Q: What does r²SCAN with HSE06 band edges give for a chromium-on-indium substitution (CrIn) in indium aluminum phosphide (InAl₃P₄) (space group P-43m) (an ordered alloy, in the growth that favours it most, with chemical potentials relative to the elements of -0.4 eV for Cr and 0 eV for In) (remark: not checked against measurements)?
A: The formation energy E_f of the defect with charge +1 for a Fermi level at the top of the valence band is 0.83 eV, the formation energy E_f of the defect with charge 0 for a Fermi level at the top of the valence band is 1.60 eV, the formation energy E_f of the defect with charge -1 for a Fermi level at the top of the valence band is 3.12 eV, the formation energy E_f of the defect with charge -2 for a Fermi level at the top of the valence band is 5.37 eV and the defect formation energy E^f for a mid-gap Fermi level is 1.60 eV.

Q: What does r²SCAN with HSE06 band edges give for a gold-on-aluminum substitution (AuAl) in yttrium aluminum nitride (YAl₃N₄) (space group Cm) (an ordered alloy, on the 2a site with 4 N neighbours at a mean 1.96 Å, in the growth that favours it most, with chemical potentials relative to the elements of -0.05 eV for Au and -2.23 eV for Al) (remark: the host itself is unstable; the chemical potentials are unsure; not checked against measurements)?
A: The formation energy E_f of the defect with charge +2 for a Fermi level at the top of the valence band is 3.19 eV, the formation energy E_f of the defect with charge +1 for a Fermi level at the top of the valence band is 3.79 eV, the formation energy E_f of the defect with charge 0 for a Fermi level at the top of the valence band is 4.41 eV, the formation energy E_f of the defect with charge -1 for a Fermi level at the top of the valence band is 5.35 eV, the formation energy E_f of the defect with charge -2 for a Fermi level at the top of the valence band is 7.04 eV and the formation energy E_f of the defect with charge -3 for a Fermi level at the top of the valence band is 11.44 eV.

Q: What does r²SCAN with HSE06 band edges give for P on O's site in rhombohedral BaTiO3 (space group R3m) (in the growth that favours it most, with chemical potentials relative to the elements of -0.36 eV for P and -4.17 eV for O) (remark: not checked against measurements)?
A: The formation energy E_f of the defect with charge +4 for a Fermi level at the top of the valence band is -6.20 eV, the formation energy E_f of the defect with charge +3 for a Fermi level at the top of the valence band is -4.43 eV, the formation energy E_f of the defect with charge +2 for a Fermi level at the top of the valence band is -1.34 eV, the formation energy E_f of the defect with charge +1 for a Fermi level at the top of the valence band is 1.08 eV, the formation energy E_f of the defect with charge 0 for a Fermi level at the top of the valence band is 3.75 eV and the formation energy E_f of the defect with charge -1 for a Fermi level at the top of the valence band is 6.34 eV.

Task: estimate the r²SCAN with HSE06 band edges result for a fluorine-on-oxygen substitution (FO) in magnesium zinc oxide (MgZnO₂) (space group Pmc2₁) (an ordered alloy, on the 2a site with 2 Mg + 2 Zn neighbours at a mean 1.98 Å, in the growth that favours it most, with chemical potentials relative to the elements of -4.43 eV for F and -3.28 eV for O) (remark: the host itself is unstable; the chemical potentials are unsure; not checked against measurements).
Answer: formation energy E_f of the defect with charge +1 for a Fermi level at the top of the valence band -2.21 eV and defect formation energy E^f for a mid-gap Fermi level -0.28 eV

Task: estimate the r²SCAN with HSE06 band edges result for a tungsten interstitial defect (Wᵢ) in gallium aluminum arsenide (Ga₇AlAs₈) (space group F-43m) (an ordered alloy, in the growth that favours it most, with chemical potentials relative to the elements of 0 eV for W) (remark: a lower state may be missing; an unsure finite-size correction; not checked against measurements).
Answer: formation energy E_f of the defect with charge +4 for a Fermi level at the top of the valence band 4.69 eV

Task: estimate the HSE06 result for an erbium-on-zirconium substitution (ErZr) in baddeleyite (zirconium dioxide) (with the pure elements as reservoirs) (remark: a hybrid suits this metal reservoir poorly; the guest's 4f shell is frozen; not checked against measurements).
Answer: formation energy E_f of the defect with charge +2 for a Fermi level at the top of the valence band 1.40 eV and formation energy E_f of the defect with charge +1 for a Fermi level at the top of the valence band 1.85 eV

Q: What does r²SCAN+rVV10 with HSE06 band edges + a hydrogenic model with r²SCAN's band mass give for Te on As's site in Al4Sb3As (space group P-43m) (an ordered alloy, in the growth that favours it most, with chemical potentials relative to the elements of -0.88 eV for Te and -1.22 eV for As) (remark: not checked against measurements)?
A: The formation energy E_f of the defect with charge 0 for a Fermi level at the top of the valence band is 0.63 eV.

Q: What does r²SCAN+rVV10 with HSE06 band edges + a hydrogenic model with r²SCAN's band mass give for a potassium interstitial defect (Kᵢ) in Al₂SbAs (space group P-4m2) (an ordered alloy, in the growth that favours it most, with chemical potentials relative to the elements of -0.99 eV for K) (remark: a lower state may be missing; not checked against measurements)?
A: The formation energy E_f of the defect with charge 0 for a Fermi level at the top of the valence band is 3.12 eV.